First-principles data

## zinc-blende gallium(III) phosphide, O_P–Cd_Ga pair, charge -1, spin 1/2, about C3v symmetry, nucleus: P with 4 Ga at 2.36 to 2.40 Å, 2.4 Å from the atom with the most spin, mean of 6 alike
hybrid DFT (HSE06) results
remark: this charge is never the stable one; probably depends on the cell's size; the isotropic part lacks core polarization
principal ³¹P hyperfine value (smallest in size): 49.7 MHz
principal ³¹P hyperfine value (middle in size): 52.7 MHz
principal ³¹P hyperfine value (largest in size): 65.0 MHz